Calculated properties

Formula	Symmetry	Method	Remark	Formation energy per atom [eV atom⁻¹]
Fe3GeO4	I-42m	r2SCAN+rVV10	not the ground state	-1.04
BPt4	R-3m	optB88-vdW	doubtful: it includes the strain energy of another functional's geometry	-0.12
Ge8Pd3Pt3	P2/m	DFT-PBEsol	-	-0.37
Mo3Nb4Ru2	P-3m1	DFT-HSE06	doubtful: it includes the strain energy of another functional's geometry	-0.26